Computed values

r2SCAN run on Ti₂V (Cmmm, No. 65) finished: C11 = 161 GPa, C12 = 79.5 GPa, C13 = 70.1 GPa, C22 = 156 GPa, C23 = 97.0 GPa, C33 = 149 GPa
r2SCAN run on Sc3CuO (P4/mbm) finished: C11 = 207 GPa, C12 = 59.9 GPa, C13 = 66.2 GPa, C33 = 205 GPa, C44 = 71.6 GPa, C66 = 58.8 GPa
r2SCAN run on ScTi₂N₂ (Immm, No. 71) finished: C44 = 117 GPa, C55 = 125 GPa, C66 = 147 GPa
r2SCAN run on La₃NiPt (P2₁/m, No. 11) finished: C44 = 19.3 GPa, C55 = 19.2 GPa, C66 = 15.0 GPa, C15 = -5.8 GPa, C25 = -0.4 GPa, C35 = -8.8 GPa